Calculated properties

Zn-doped Σ9 (221)[1-10] symmetric tilt grain boundary in bcc Mo, interstitial site of lowest energy, 1 impurity atom per 0.89 nm² | r²SCAN (remark: this method missed its lab check) | segregation energy relative to a substitutional site in bulk Mo (negative = favorable segregation): -0.55 eV